formula & space group & system & theory & result & expt. \\
\hline
MgLuCu2 & Amm2 & - & r2SCAN & computed E_gap 0.00 eV & - \\
NpSO5 & - & two-dimensional structure, in-plane ε_xx = ε_yy = +3.6% & HISS & conduction band minimum below the vacuum level 4.99 eV & - \\
In3Se4 & R-3m & at 1 GPa & HSE06+D3(BJ) & computed E_gap 0.00 eV & In3Se4 (phase not stated): optical gap = 0.55 eV (approximate, self-doped n-type) \\
SnGe6Si & Amm2 & - & PBEsol & arithmetic mean of the Voigt and Reuss shear moduli 42.26 GPa; Young's modulus (Voigt–Reuss–Hill average) 104.1 GPa; Voigt-Reuss-Hill Poisson ratio ν_VRH 0.232; theoretical Vickers hardness (H_v, empirical model) 6.382 GPa; longitudinal sound speed in the polycrystalline material 4.888 km/s; speed of sound (shear waves, polycrystal) 2.888 km/s & - \\